- GeSiS3 in P21/c: HSE06 hybrid DFT computed direct band gap 3.15 eV, calculated density 2.49 g/cm³, formation energy ΔE_cp relative to the most competing phases 45 meV per atom
- Cr3AsN in I4/mcm: r2SCAN meta-GGA (remark: the magnetic order is undecided) maximum atomic magnetic moment μ_max 2.56 μ_B, volume magnetization μ_0M 0.21 T, modulus of the electron spin polarization P(E_F) 13 %, min(E_non-FM) − E_FM -255 meV per magnetic atom
- K2S2 in P-62m: r2SCAN+rVV10 magnetic moment per atom 0.00 μB per atom
- NdIr3Ga2 in P6/mmm: r2SCAN meta-GGA formation energy -0.73 eV/atom
- BeAl2SiN4 in I-42m: r2SCAN+rVV10 magnetic moment per atom 0.00 μB per atom
- NbV2P in P4_2/n: r2SCAN meta-GGA mean atomic volume 14.1 Å^3/atom
- Mn5Ge(2-11) surface in P-1: r2SCAN meta-GGA surface energy σ 1.47 J/m²
- KAlH4 in P4/mmm: r2SCAN meta-GGA calculated density 1.64 g/cm³, formation energy ΔE_cp relative to the most competing phases 37 meV per atom, E_coh per atom 2.53 eV/atom; vs experiment: KAlH4 (Pnma): density = 1.24 g/cm³
- geikielite (MgTiO3) in R-3: diffusion Monte Carlo on cohesion (with LDA's fixed nodes) DMC cohesive energy 5.99 eV/atom
- hexagonal InGaO3 in P6_3/mmc: HSE06 hybrid DFT HSE06 Young's modulus 224 GPa, modulus of rigidity from HSE06 85 GPa, HSE06 bulk modulus 199 GPa, specific modulus 33.3 GPa cm³/g
- LiAlSe2 in Pna2_1: AFQMC on cohesion (against r2SCAN) AFQMC correction to the cohesive energy 0.10 eV/atom
- V3Ga2N(110) surface in P4_132: r2SCAN meta-GGA surface energy σ 1.86 J/m²
- BiCrTeO6 in P-31c: r2SCAN+DMFT at 600 K, paramagnetic largest long-lived local moment along one axis in paramagnetic DMFT 2.90 μ_B
- Sb3O4F in P2_1/c: r2SCAN meta-GGA mean atomic volume 17.4 Å^3/atom
- PbCu2TeS2 in Cmc2_1: GGA-PBEsol bulk modulus B_0 56 GPa
- K2Mg3SiP4 in C222: r2SCAN meta-GGA magnetic moment per atom 0.00 μB per atom